{"compound": "reaction Al(CH3CH(CH2)CH3)2* → Al(CH3CH(CH2)CH3)* + CH3CH(CH2)CH3* on Al-terminated θ-CuAl2(001)", "method": "harmonic transition-state theory on optB88-vdW//rev-vdW-DF2", "remark": "the same calculation in rev-vdW-DF2 missed its lab check on barriers", "log10 of the forward rate constant in s⁻¹ (200 °C)": 9.3, "log10 of the forward rate constant in s⁻¹ (300 °C)": 9.8, "log10 of the forward rate constant in s⁻¹ (400 °C)": 10.2, "log10 of the backward rate constant in s⁻¹ (300 °C, per site at unit coverages)": 9.7}